Computed values

According to HSE, K2CuNbSe4 (Fddd) has a computed band gap of 2.51 eV.